[DFT (PBEsol)] cotunnite HfO₂, Pb on the Hf site (Pb_Hf), on 1 of 8 sublattice sites: substitution energy = 8.45 eV
[DFT (PBEsol)] ZrTiSe₂Te₂, As on the Te site (As_Te) (site 4 of 4) in a sheet, on 1 of 12 sublattice sites: substitution energy = 0.97 eV
[DFT (r2SCAN)] Sn4GeS4Se (space group Cm), In substituting for Sn (site 1 of 4), 1 in 12 (remark: doubtful: it includes the strain energy of another functional's geometry): substitution energy = 0.01 eV
[DFT (r2SCAN)] tetragonal SrRhPdP₂ (strontium rhodium palladium phosphide) (space group I4̄m2, #119), Zn on the Pd site (Zn_Pd), on 1 of 5 sublattice sites: substitution energy = 0.76 eV